Simulation summary

interstitial H near the interface of SiO<sub>2</sub> on Si<sub>0.75</sub>Ge<sub>0.25</sub>(001) strained to Si, amorphous SiO<sub>2</sub> layer, 5.6 Å away from interface 1, bonded to 1 oxygen when the charge is +1 and to 1 silicon when it is -1 by HISS (remark: one site in one model; its depth differs with its charge; the same calculation in HSE06 missed its lab check) -> +1/-1 CTL relative to the Si<sub>0.75</sub>Ge<sub>0.25</sub> VBM 0.91 eV
N on Si's site near the interface of pseudomorphic Si0.75Ge0.25 on Si(001), 3.7 Å into the Si from interface 1 by r²SCAN (remark: one site in one model; the same calculation in HSE06 missed its lab check) -> 0/-1 CTL relative to the Si<sub>0.75</sub>Ge<sub>0.25</sub> VBM 0.40 eV
O vacancy with added 2 H near the interface of HfO2/SiO2 on Si0.75Ge0.25(001) strained to Si, 0.1 Å inside the amorphous SiO<sub>2</sub> layer, measured from interface 1 with the upper (001) face of Si<sub>0.75</sub>Ge<sub>0.25</sub> by TASK (remark: one site in one model; one charge is only metastable; the passivant doesn't stay bonded at the defect; the same calculation in HSE06 missed its lab check) -> +1/0 CTL relative to the Si<sub>0.75</sub>Ge<sub>0.25</sub> VBM -3.58 eV